Calculated properties

K$_{3}$Zn$_{2}$F$_{7}$ (I4/mmm, tetragonal), +0.8% (100) biaxial strain / r²SCAN+D3(BJ) / one-third of the trace of the high-frequency dielectric tensor: 2.158 / direction-averaged n(0): 1.469
LiAuCl$_{2}$ (I-42d, tetragonal), keeping the LiAgCl$_{2}$ lattice / PBEsol (remark: doubtful) / one-third of the trace of the high-frequency dielectric tensor: 4.018 / direction-averaged n(0): 2.005
BaSrWMoO$_{8}$ (I-4, tetragonal) / PBEsol / one-third of the trace of the high-frequency dielectric tensor: 3.643 / direction-averaged n(0): 1.909 / n$_{e}$ − n$_{o}$: 0.002
Na$_{2}$Be$_{2}$AsP (Imma, orthorhombic) / r²SCAN+D3(BJ)-ATM / one-third of the trace of the high-frequency dielectric tensor: 6.971 / direction-averaged n(0): 2.640